First-principles data

compound; space group; functional; volume [Å³ per atom]
Cu2RhAl3; Cmmm; hybrid DFT (HSE06); 13.2